{"compound": "ordered GaTe0.5Se0.5", "space_group": "R3m", "method": "r2SCAN+rVV10", "shear modulus [GPa]": 19, "Young's modulus [GPa]": 46}
{"compound": "MnCoP8", "space_group": "C2/c", "method": "r2SCAN meta-GGA", "formation energy [eV/atom]": -0.33}